{"formula": "orthorhombic Ga2AlNP2", "sg": "Imm2", "xc": "PBE0@PBE", "computed smallest direct gap [eV]": 1.716}
{"formula": "orthorhombic Ga4AlP5", "sg": "Imm2", "case": "(100) surface, film thickness 5.8 Å", "xc": "HSE06@PBE", "computed smallest direct gap [eV]": 1.424}